Computed values

Formula	Space group	Case	Method	Remark	Result
GeSeS	P21/c	-	r2SCAN+rVV10	without LO-TO splitting	top optical phonon 400 cm-1
Ba2Ge	Pnma	-	r2SCAN	-	mean on site force constant (Ba) 44 N/m; mean on site force constant (Ge) 48 N/m
MnSn(PO4)2	P21/m	-	HSE06	-	electronic permittivity 2.88; refractive index 1.70; birefringence 0.034; reflectance below the gap 0.067; electronic polarisability 13.6 Å³ per formula unit
Ca2HfSnO6	P21/c	electron transport	HSE06+SOC	-	Seebeck coefficient at 900 K (doping 1e+18 per cm³) -655 μV/K; Seebeck coefficient at 900 K (doping 1e+19 per cm³) -458 μV/K; Seebeck coefficient at 900 K (doping 1e+20 per cm³) -271 μV/K; Seebeck coefficient at 900 K (doping 1e+21 per cm³) -120 μV/K